rev-vdW-DF2 predicts that a bilayer of H-WSeTe (Se-W-Te from the bottom) on H-WSeTe (Te-W-Se from the bottom) in AbA BcB stacking (stacking order: bottom → top, anions: uppercase) (remark: not checked against measurements) has a valence band edge referenced to the upper vacuum level of -4.360 eV and a vacuum-aligned CBM (top-side vacuum reference) of -3.547 eV.
r2SCAN+rVV10 predicts that the band of the O-H stretch of weakly hydrogen-bonded OH bonded to two Hf (the lower in wavenumber of 2 such; one mode per cell) at the reacting site after the step O-H* + (O)2HfCl2* → (O)3HfCl* + HCl (earlier: HfCl4 binds at O-H and loses Cl as HCl, then the grafted group loses Cl as HCl to another O-H; one surface proton had also moved) on (001) facet of monoclinic HfO$_{2}$ hydroxylated to 7.6 bridging OH sites per nm² (cell area 1.1 nm²) (remark: such values missed their lab check in r2SCAN+rVV10; the product may have lower forms) has a harmonic frequency of 3650 cm⁻¹ and a harmonic frequency ω of the deuterated analog (D for H) of 2656 cm⁻¹.